Simulation summary

| Compound | Symmetry | Method | Remark | Result |
|---|---|---|---|---|
| CdHfBi | Fmmm | DFT (r2SCAN) | doubtful: the k-mesh, or the interpolation on it, may be too coarse | a 6.334 Å; b lattice parameter 6.369 Å |
| Ag4Pd3 | Immm | DFT (r2SCAN) | - | a 2.850 Å; b lattice parameter 3.982 Å; lattice parameter c 19.93 Å; mass density 11.02 g/cm^3; mean nearest-neighbour (NN) spacing 2.827 Å; closest atom–atom distance 2.827 Å |